First-principles data

We ran DFT (LDA) on CaAgTeI (R-3m) and found that its calculated band gap is 1.7 eV.
We ran DFT (PBEsol) on ordered SrPb2Te2.5S0.5 (C2/m) and found that its lowest zone-center optical phonon frequency (negative if imaginary) is 29.41 cm⁻¹.
When Ba2In4O9Sr (R32) is calculated with DFT (PBEsol), the ΔEf is -2.0 eV/atom.
When Ta2NbC3 (Immm) is calculated with DFT (r2SCAN), the ΔEf is -0.7 eV/atom.
We ran r²SCAN+D3(BJ) on O4Sn3Zn (Amm2) (-2% (001) biaxial strain) and found that its strain energy is 8.249 meV atom⁻¹ and its average of the two in-plane principal stresses (tension taken as positive) is -3.987 GPa.
We ran GW (G₀W₀@r²SCAN) on Rb2SbTe4Y (P2/m) and found that its calculated lowest direct band-gap energy E_dir is 2.008 eV.
We ran DFT (PBEsol) on NaMgAu2In2 (P-3m1) and found that its bulk modulus B is 56 GPa.
When Ni5Sc (F-43m) is calculated with hybrid DFT (HSE06), the bulk modulus B is 173 GPa.
When Cl2INa (P6_3/mmc) is calculated with MACE-MPA-0 (machine-learned potential), the volume per atom is 35 Å³ per atom.
When ordered Ge0.5Si0.5 (I4/mmm) is calculated with hybrid DFT (HSE06), the mean density of states in a window of roughly ±0.4 eV centred on EF is 0.373 states/eV per atom.
When Sc3Pd2Zn (P4/mmm) is calculated with TM, the mean density of states in a window of roughly ±0.2 eV centred on EF is 0.608 states/eV per atom.
When MgSc2O4 (R3m) is calculated with mBJ, the calculated lowest direct band-gap energy E_dir is 5.399 eV.
When As4In4MgSe (R3m) is calculated with M06-SX, the calculated lowest direct band-gap energy E_dir is 0.611 eV.
When Zr3N (P6322) is calculated with PET-OMat-S (machine-learned potential), the ΔEf is -1.0 eV/atom.
We ran PET-MAD-S 1.6 (machine-learned potential) on CaCd2S4Zn (R3m) (remark: doubtful: the cell is unstable against strain in DFT) and found that its bulk modulus B is 56 GPa.
When AuSn3Sr (I4mm) is calculated with SOGGA, the mean density of states in a window of roughly ±0.2 eV centred on EF is 0.289 states/eV per atom.
We ran DFT (r2SCAN) on Ba2CuPd (R3m) and found that its ΔEf is -0.3 eV/atom.
We ran SG4 on Ag4ScY (C2/m) and found that its volume per atom is 19 Å³ per atom.
When CuGa2LiO4 (P-6m2) is calculated with PBEsol+U, the calculated lowest direct band-gap energy E_dir is 2.331 eV.
When HfPbZr (P4/nmm) is calculated with DFT (PBEsol), the mean density of states in a window of roughly ±0.2 eV centred on EF is 0.700 states/eV per atom.
We ran DFT (r2SCAN) on CuOSc2 (R3m) and found that its density is 4.832 g/cm^3, its mean nearest-neighbour (NN) spacing is 2.367 Å, its lattice constant a is 3.169 Å, its unit cell dimension c is 20.09 Å and its average of the 12 shortest interatomic distances from the Cu site is 2.944 Å.
We ran DFT (PBEsol) on SrPbF6 (strontium hexafluoroplumbate) (R-3) and found that its electron effective mass m* is 0.66 m_e.
We ran DFT (PBEsol) on ordered In0.25Al0.75Sb0.5P0.5 (P3m1) ([1-100] axis strained uniaxially by +1.5%) and found that its strain energy is 1.575 meV atom⁻¹ and its uniaxial normal stress (compression negative) is 1.293 GPa.
When ordered Ga0.2Al0.8P0.4As0.6 (R3m) is calculated with rev-vdW-DF2, the calculated lowest direct band-gap energy E_dir is 1.480 eV.